Calculated properties

[r²SCAN+U] MnGeO3 [Pmma]: energy of formation = -1.93 eV/atom
[r²SCAN] LaScSi [I4/mmm]: energy of formation = -0.70 eV/atom
[r²SCAN] Sc2HfZn3 [P-3m1]: energy of formation = -0.33 eV/atom
[r²SCAN] Cs3LaNb2O8 [P-3m1]: energy of formation = -2.82 eV/atom
[r²SCAN] zeta-V4C3: energy of formation = -0.55 eV/atom
[r²SCAN+rVV10] C12H20N2O [P21]: energy of formation = -0.17 eV/atom
[r²SCAN] YPtZn4 [Cmcm]: energy of formation = -0.49 eV/atom
[r²SCAN+rVV10] Pu2OBr3 [C2/m]: energy of formation = -2.36 eV/atom